{"compound": "Nb3Si2", "space_group": "P4/mbm", "system": "gold atom occupying a silicon lattice site, sublattice concentration 1/12", "method": "DFT (r2SCAN)", "substitution energy [eV]": 1.24}
{"compound": "MoNb4HfN6", "space_group": "R3", "system": "oxygen atom occupying a nitrogen lattice site (site 1 of 2), sublattice concentration 1/24", "method": "DFT (r2SCAN)", "substitution energy [eV]": -1.06}
{"compound": "Ti2MoCo", "space_group": "Fm-3m", "system": "Hf substituting for Ti, 1 in 16", "method": "r2SCAN+SOC", "substitution energy [eV]": 0.32}
{"compound": "Sn2VTa5", "space_group": "P-4m2", "system": "niobium atom occupying a vanadium lattice site, sublattice concentration 1/4", "method": "hybrid DFT (HSE06)", "substitution energy [eV]": -0.37}
{"compound": "Hg2GeSe4", "space_group": "I-4", "system": "lithium atom occupying a mercury lattice site (site 2 of 2), sublattice concentration 1/10", "method": "PET-OMAD-S+D3(BJ) (machine-learned potential)", "substitution energy [eV]": -1.20}
{"compound": "Ag2O3", "space_group": "Fdd2", "system": "palladium atom occupying a silver lattice site, sublattice concentration 1/12", "method": "DFT (PBEsol)", "substitution energy [eV]": -0.46}
{"compound": "Bi3SbS2Te4", "space_group": "Pm", "system": "Ge substituting for Sb, 1 in 4", "method": "rVV10", "remark": "doubtful", "substitution energy [eV]": 0.25}
{"compound": "InGaAlSb3", "space_group": "Pm", "system": "Zn substituting for Al (site 2 of 2), 1 in 4", "method": "PET-MAD-S 1.6 (machine-learned potential)", "substitution energy [eV]": 0.27}
{"compound": "wolframite TaInO4", "space_group": "P2/c", "system": "silicon atom occupying an oxygen lattice site (next to 1 In and 2 Ta), sublattice concentration 1/16", "method": "MACE-MPA-0 (machine-learned potential)", "substitution energy [eV]": 7.36}
{"compound": "ZnGeO3", "space_group": "Pnma", "system": "Se substituting for Zn, 1 in 8", "method": "r2SCAN+D3(BJ)-ATM", "substitution energy [eV]": 5.23}
{"compound": "SnNb6S8", "space_group": "P-3", "system": "oxygen atom occupying a sulfur lattice site (6-fold site), sublattice concentration 1/16", "method": "DFT (PBEsol)", "substitution energy [eV]": -0.55}
{"compound": "wurtzite ZnTe", "space_group": "P63mc", "system": "Sc substituting for Zn, 1 in 18", "method": "PET-OMat-S (machine-learned potential)", "substitution energy [eV]": -0.61}
{"compound": "Pd9V2Y", "space_group": "P4/mmm", "system": "gold atom occupying a palladium lattice site (site 2 of 4), sublattice concentration 1/18", "method": "DFT (r2SCAN)", "remark": "doubtful", "substitution energy [eV]": 0.02}
{"compound": "In2Ti5", "space_group": "C2/m", "system": "thallium atom occupying an indium lattice site, sublattice concentration 1/8", "method": "r2SCAN+D3(BJ)+SOC", "remark": "doubtful: it includes the strain energy of another functional's geometry", "substitution energy [eV]": 0.44}
{"compound": "VTi2CN2", "space_group": "I4/mmm", "system": "nickel atom occupying a vanadium lattice site, sublattice concentration 1/5", "method": "DFT (r2SCAN)", "substitution energy [eV]": 3.27}
{"compound": "zinc-blende BeSe", "space_group": "F-43m", "system": "platinum atom occupying a beryllium lattice site, sublattice concentration 1/27", "method": "DFT (PBEsol)", "remark": "doubtful", "substitution energy [eV]": 3.28}
{"compound": "Al8Sc3La", "space_group": "Cm", "system": "magnesium atom occupying a scandium lattice site (next to 12 Al, 3 La and 1 Sc), sublattice concentration 1/9", "method": "DFT (r2SCAN)", "substitution energy [eV]": 1.14}
{"compound": "Ga7InN8", "space_group": "Pm", "system": "magnesium atom occupying a gallium lattice site (site 2 of 7), sublattice concentration 1/14", "method": "DFT (PBEsol)", "substitution energy [eV]": 1.08}
{"compound": "NbPt6In", "space_group": "P4/mmm", "system": "Sc substituting for Nb, 1 in 4", "method": "DFT (r2SCAN)", "substitution energy [eV]": -1.83}
{"compound": "GaIn5P4Sb2", "space_group": "Pm", "system": "lead atom occupying an indium lattice site (site 1 of 5), sublattice concentration 1/10", "method": "WC", "remark": "doubtful: it includes the strain energy of another functional's geometry", "substitution energy [eV]": 1.24}
{"compound": "Hf3GeCN", "space_group": "P-3m1", "system": "As substituting for Ge, 1 in 6", "method": "r2SCAN+D3(BJ)", "substitution energy [eV]": -0.29}
{"compound": "Ni3InN", "space_group": "Pm-3m", "system": "Al substituting for In, 1 in 8", "method": "DFT (PBEsol)", "substitution energy [eV]": -0.69}
{"compound": "TiS3", "space_group": "P2_1/m", "system": "lithium atom occupying a titanium lattice site, sublattice concentration 1/8", "method": "DFT-LDA", "remark": "doubtful: it includes the strain energy of another functional's geometry", "substitution energy [eV]": 4.10}
{"compound": "beta-CaB2H8", "space_group": "P4_2/m", "system": "yttrium atom occupying a calcium lattice site, sublattice concentration 1/4", "method": "r2SCAN+D3(BJ)-ATM", "remark": "doubtful: it includes the strain energy of another functional's geometry", "substitution energy [eV]": 1.48}